Computed values

Task: estimate the optB88-vdW on rev-vdW-DF2 geometries result for an ordered monolayer of the phosphonic acid C12H11O3P (R-PO(OH)2 → RPO3H* + ½ H2, R = biphenyl-4-yl) on unmodified rhodium (111) (3.22 molecules per square nanometre, with 1 in the computational cell) (remark: not checked against measurements; noisy by about 0.05 eV).
Answer: bare-substrate work function 5.46 eV

Q: What does optB88-vdW on rev-vdW-DF2 geometries give for an ordered monolayer of the amine C18H39N (R-NH2 → RNH2*, R = octadecyl) on unmodified iridium (111) (4.49 molecules per square nanometre, with 2 in the computational cell) (remark: not checked against measurements; noisy by about 0.05 eV)?
A: The bare-substrate work function is 5.77 eV.

Task: estimate the BEEF-vdW on rev-vdW-DF2 geometries result for an ordered monolayer of the carboxylic acid C13H26O2 (R-COOH → RCOO* + ½ H2, R = dodecyl) on unmodified copper (110) (4.46 molecules per square nanometre, with 2 in the computational cell) (remark: not checked against measurements).
Answer: bare-substrate work function 4.66 eV

Task: estimate the optB88-vdW on rev-vdW-DF2 geometries result for an ordered monolayer of the phosphonic acid C11H26NO3P (R-PO(OH)2 → RPO3H* + ½ H2, R = 11-aminoundecyl) on bare RuAl(110) (3.19 molecules per nm², 2 per cell) (remark: not checked against measurements; r2SCAN+rVV10's magnetism here may be an artefact; noisy by about 0.05 eV).
Answer: bare-substrate work function 4.92 eV

Q: What does r2SCAN+rVV10 on rev-vdW-DF2 geometries give for an ordered monolayer of the carboxylic acid C9H18O2 (R-COOH → RCOO* + ½ H2, R = octyl) on uncoated beta-Mo2N(001) (3.69 molecules per square nanometre, with 2 in the computational cell) (remark: not checked against measurements; r2SCAN+rVV10's magnetism here may be an artefact)?
A: The bare-substrate work function is 3.80 eV.

Task: estimate the rev-vdW-DF2 result for an ordered monolayer of the carboxylic acid C5H10O2 (R-COOH → RCOO* + ½ H2, R = butyl) on bare Al(111) (3.63 molecules per nm², 1 per cell) (remark: not checked against measurements).
Answer: bare-substrate work function 4.25 eV

Task: estimate the optB88-vdW on rev-vdW-DF2 geometries result for an ordered monolayer of the carboxylic acid C12H22O2 (R-COOH → RCOO* + ½ H2, R = undec-10-enyl) on unfunctionalized NiAl(110) (3.46 molecules per square nanometre, with 2 in the computational cell) (remark: not checked against measurements; noisy by about 0.05 eV).
Answer: bare-substrate work function 4.88 eV

Task: estimate the optB88-vdW on rev-vdW-DF2 geometries result for an ordered monolayer of the amine C12H27N (R-NH2 → RNH2*, R = dodecyl) on unmodified platinum (111) (4.28 molecules per square nanometre, with 2 in the computational cell) (remark: not checked against measurements; noisy by about 0.05 eV).
Answer: bare-substrate work function 6.00 eV

Task: estimate the optB88-vdW on rev-vdW-DF2 geometries result for an ordered monolayer of the thiol C11H22S (R-SH → RS* + ½ H2, R = undec-10-enyl) on unfunctionalized TiN(100) (4.48 molecules per square nanometre, with 2 in the computational cell) (remark: not checked against measurements; noisy by about 0.05 eV).
Answer: bare-substrate work function 3.19 eV

Task: estimate the optB88-vdW on rev-vdW-DF2 geometries result for an ordered monolayer of the amine C8H19N (R-NH2 → RNH2*, R = octyl) on bare Ag(111) (3.97 molecules per nm², 2 per cell) (remark: not checked against measurements; noisy by about 0.05 eV).
Answer: bare-substrate work function 4.80 eV

Task: estimate the r2SCAN+rVV10 on rev-vdW-DF2 geometries result for an ordered monolayer of the amine C8H19N (R-NH2 → RNH2*, R = octyl) on unmodified titanium (0001) (5.39 molecules per square nanometre, with 2 in the computational cell) (remark: not checked against measurements; r2SCAN+rVV10's magnetism here may be an artefact).
Answer: bare-substrate work function 4.63 eV

Task: estimate the rev-vdW-DF2 result for an ordered monolayer of the carboxylic acid C9H18O2 (R-COOH → RCOO* + ½ H2, R = octyl) on unmodified niobium (110) (5.21 molecules per square nanometre, with 2 in the computational cell) (remark: not checked against measurements).
Answer: bare-substrate work function 4.69 eV

Q: What does optB88-vdW on rev-vdW-DF2 geometries give for an ordered monolayer of the sulfonic acid C10H5F17O3S (R-SO3H → RSO3* + ½ H2, R = 1H,1H,2H,2H-perfluorodecyl) on unmodified cobalt (0001) (3.17 molecules per square nanometre, with 1 in the computational cell) (remark: not checked against measurements; noisy by about 0.05 eV)?
A: The bare-substrate work function is 5.24 eV.

Task: estimate the rev-vdW-DF2 result for an ordered monolayer of the alcohol C8H18O (R-OH → RO* + H*, R = octyl, H* on a surface anion) on bare RuO2(110) (3.4 molecules per nm², 2 per cell) (remark: not checked against measurements; r2SCAN+rVV10's magnetism here may be an artefact).
Answer: bare-substrate work function 5.68 eV

Task: estimate the optB88-vdW on rev-vdW-DF2 geometries result for an ordered monolayer of the thiol C8H18S (R-SH → RS* + ½ H2, R = octyl) on bare CoSi2(111), ending in a Si-Co-Si trilayer (5.47 molecules per nm², 2 per cell) (remark: not checked against measurements; noisy by about 0.05 eV).
Answer: bare-substrate work function 5.31 eV

Q: What does optB88-vdW on rev-vdW-DF2 geometries give for an ordered monolayer of the thiol C11H24OS (R-SH → RS* + ½ H2, R = 11-hydroxyundecyl) on bare Ta(110) (3.72 molecules per nm², 2 per cell) (remark: not checked against measurements; noisy by about 0.05 eV)?
A: The bare-substrate work function is 4.99 eV.

Q: What does r2SCAN+rVV10 on rev-vdW-DF2 geometries give for an ordered monolayer of the thiol C18H38S (R-SH → RS* + ½ H2, R = octadecyl) on tetragonal W2N of β-Mo2N type, bare (001) surface (3.64 molecules per square nanometre, with 2 in the computational cell) (remark: not checked against measurements)?
A: The bare-substrate work function is 3.92 eV.

Task: estimate the r2SCAN+rVV10 on rev-vdW-DF2 geometries result for an ordered monolayer of the amine C6H7N (R-NH2 → RNH2*, R = phenyl) on unpassivated θ-TaN(0001), Ta-terminated (3.84 molecules per square nanometre, with 2 in the computational cell) (remark: not checked against measurements).
Answer: bare-substrate work function 5.24 eV

Q: What does optB88-vdW on rev-vdW-DF2 geometries give for an ordered monolayer of the carboxylic acid C7H6O2 (R-COOH → RCOO* + ½ H2, R = phenyl) on unmodified gold (111) (3.92 molecules per square nanometre, with 2 in the computational cell) (remark: not checked against measurements; noisy by about 0.05 eV; without the herringbone reconstruction)?
A: The bare-substrate work function is 5.51 eV.